Simulation summary

At the HSE06+D3(BJ) level, P_S (site 3 of 3) in MoTa4S3Se7 [#8] (1 in 9) (remark: doubtful: the cells may differ in a second way, such as a distortion that only some of them made, so their differences needn't come from the stated change) shows an average DOS within approximately ±0.4 eV of the Fermi level of 0.406 states/eV per atom.

At the HSE06 level, ScLaO2S [#63] shows a formation energy of -3.20 eV atom⁻¹.

At the r²SCAN level, the (10-10) face of RuMgAs [#189] (5.8 Å film) shows a surface energy per unit area of 1.51 J m-2.

At the SevenNet-0 (machine-learned potential) level, Co3Mg2O8 [#12] shows a V/N of 10.0 Å3/atom.

According to PBEsol, Pt5AgZn6 [Cmmm] has a B0 of 187 GPa.

At the r²SCAN level, Co_Pt in Ga4Pt2Ca3 [#12] (1 in 6) shows a lattice parameter along the a axis of 10.87 Å, a b-axis lattice constant of 4.252 Å, a c-axis length of 8.774 Å, an average distance from the impurity site to the 4 nearest atoms of 2.355 Å and a relative change in mean atomic volume of -0.541 %.

At the RPA@r2SCAN level, TaTi2ZrN [#123] (remark: doubtful: the cell and its end members may not have kept one structure) shows a mixing energy relative to Ti3TaN and Zr3TaN in the Pm-3m structure of 13.95 meV per atom.

At the r²SCAN level, neutral Vac_Ta in V2Nb3TaC3 [#156] (36-atom cell) shows a mean outward relaxation of the nearest neighbours around the defect of 0.058 Å and a greatest distance moved by any host atom of 0.093 Å.

At the WC level, the (001) surface of AuSnSb [P213] (13.3 Å film) (remark: doubtful: it includes the strain energy of another functional's geometry) shows a surface energy per unit area of 0.58 J m-2.

At the HSEsol level, a two-dimensional crystal of NbTlOBr4 [#5] (2 layers) shows a theoretical direct band gap of 2.213 eV and a direction-averaged hole mass mh (harmonic mean) of 0.505 m_0.

According to PET-MAD-S 1.6 (machine-learned potential), the (001) face of GaZn3Sr3 [#2] (14.6 Å film) (remark: doubtful: the cell's symmetry or starting geometry may have kept it from a lower structure) has a surface energy per unit area of 0.74 J m-2.

According to HSE06, SrGe2 (strontium digermanide) [#166] has a theoretical band gap of 0.00 eV.

At the WC level, the (001) face of PdRu5Zr6 [#71] (13.8 Å film) shows an average DOS within approximately ±0.2 eV of the Fermi level of 0.648 states/eV per atom.

At the HSE06 level, neutral H_i in PbFeSr2O6 [#14] (40-atom cell, from the pure elements) (remark: not the ground state; doubtful: it includes the strain energy of another functional's geometry) shows a formation energy E_f of -1.21 eV.

At the r²SCAN level, Sb_Ta in M'-type yttrium orthotantalate (1 in 4) shows a lattice parameter along the a axis of 5.124 Å, a b-axis lattice constant of 5.478 Å, a c-axis length of 5.308 Å, an average distance from the impurity site to the 6 nearest atoms of 2.010 Å and a relative change in mean atomic volume of 0.537 %.

According to PBEsol, Mg_Li in ZrCaLi2As4 [#99] (12.5% Mg) has an average DOS within approximately ±0.4 eV of the Fermi level of 0.249 states/eV per atom.

According to r²SCAN, the (11-20) face of Sr2SbBr [#166] (7.1 Å film) has an ionization potential (IP) of 3.58 eV.

At the HSE06 level, Ca4Zn2N2BiSb [Pm] shows a direction-averaged hole mass mh (harmonic mean) of 0.158 m_0 and a mixing energy relative to Ca2ZnNBi and Ca2ZnNSb in the P21/m structure of 1.177 meV per atom.

According to HISS, the (100) face of HgZrS2 [#15] (15.5 Å film) (remark: doubtful: it includes the strain energy of another functional's geometry) has a surface energy per unit area of 0.48 J m-2.

At the r²SCAN level, the (11-20) face of IrF3 (iridium(III) fluoride) [#167] (4.9 Å film) shows a surface energy per unit area of 1.37 J m-2.

At the PBEsol level, Cu4Y [#139] shows a formation energy of -0.12 eV atom⁻¹.

According to r²SCAN, W_Al in cubic aluminum monophosphide (1 in 27) has a lattice parameter along the a axis of 5.482 Å, an average distance from the impurity site to the 4 nearest atoms of 2.389 Å and a relative change in mean atomic volume of 0.141 %.

According to vdW-DF2, Cd2Cu2Cs2SeS3 [#8] has an average electron effective mass of 0.32 m_0.

According to HSE06, Pb3Sn2HgSe6 [P-1] has an average DOS within approximately ±0.4 eV of the Fermi level of 0.082 states/eV per atom.